Calculated properties

Calculations on Ga2AsSb in #8 (uniaxially strained by -3% along [100]) with LDA yield an E_strained − E_unstrained of 8.186 meV atom⁻¹ and an axial stress under uniaxial loading (tensile positive) of -3.529 GPa.